DFT results

[rev-vdW-DF2] the reaction IrO(hfac)* → Ir(hfac)* + O* on Ir(100), hfac: hexafluoroacetylacetonate (remark: the barrier may be far too high, as the path may not begin at the reactant's lowest pose): length of the breaking Ir-O bond in the transition state = 2.27 angstrom, ν_imag of the transition state (magnitude, slab frozen) = 228 cm-1, q_Bader(ads) at the TS = -1.39 e, E_ZPE(TS) − E_ZPE(IS) = -0.02 eV